Computed values

compound, symmetry, functional, result
monoclinic RhPtSb6, "C2/m, #12", r2SCAN+rVV10, n(Rh 4d) per atom summed over filled states 8.4; centroid of the occupied Rh 4d PDOS (E_F = 0) -3.54 eV; n(Pt 5d) per atom summed over filled states 9.0; centroid of the occupied Pt 5d PDOS (E_F = 0) -4.72 eV; n(Sb 5s) per atom summed over filled states 1.7; centroid of the occupied Sb 5s PDOS (E_F = 0) -10.05 eV
monoclinic Co3RhTe8, "C2/m, #12", r2SCAN+rVV10, n(Te 5p) per atom summed over filled states 4.1; centroid of the occupied Te 5p PDOS (E_F = 0) -3.34 eV
Y3ReO7, C2221, r2SCAN, n(Y 4d) per atom summed over filled states 1.1; normalized first moment of the occupied Y 4d projected density of states about the VBM -4.49 eV; n(Re 5d) per atom summed over filled states 4.3; normalized first moment of the occupied Re 5d projected density of states about the VBM -4.75 eV; n(O 2p) per atom summed over filled states 4.9; normalized first moment of the occupied O 2p projected density of states about the VBM -4.18 eV
tetragonal Sr2CuAu4Ga3, "P-4m2, #115", r2SCAN, n(Ga 4p) per atom summed over filled states 2.6; centroid of the occupied Ga 4p PDOS (E_F = 0) -2.99 eV
monoclinic Pt2InBi2, "P2_1/m, #11", r2SCAN, n(Pt 5d) per atom summed over filled states 9.0; centroid of the occupied Pt 5d PDOS (E_F = 0) -3.35 eV; n(In 5s) per atom summed over filled states 1.3; centroid of the occupied In 5s PDOS (E_F = 0) -5.57 eV; n(In 5p) per atom summed over filled states 1.8; centroid of the occupied In 5p PDOS (E_F = 0) -3.60 eV
tetragonal Nb3Mo4Cr, "P4/mmm, #123", r2SCAN, n(Nb 4d) per atom summed over filled states 4.2; centroid of the occupied Nb 4d PDOS (E_F = 0) -2.26 eV; n(Mo 4d) per atom summed over filled states 5.2; centroid of the occupied Mo 4d PDOS (E_F = 0) -2.25 eV; n(Cr 3d) per atom summed over filled states 5.1; centroid of the occupied Cr 3d PDOS (E_F = 0) -1.92 eV
orthorhombic NiSnSe, "Pca2_1, #29", r2SCAN, n(Ni 3d) per atom summed over filled states 8.8; centroid of the occupied Ni 3d PDOS (E_F = 0) -2.00 eV; n(Sn 5s) per atom summed over filled states 1.6; centroid of the occupied Sn 5s PDOS (E_F = 0) -7.05 eV; n(Sn 5p) per atom summed over filled states 2.4; centroid of the occupied Sn 5p PDOS (E_F = 0) -3.43 eV
orthorhombic Fe6Ni5Pt, "Cmmm, #65", r2SCAN, n(Fe 3d) per atom summed over filled states 6.7; centroid of the occupied Fe 3d PDOS (E_F = 0) -3.01 eV; n(Ni 3d) per atom summed over filled states 8.8; centroid of the occupied Ni 3d PDOS (E_F = 0) -2.28 eV; n(Pt 5d) per atom summed over filled states 9.0; centroid of the occupied Pt 5d PDOS (E_F = 0) -4.12 eV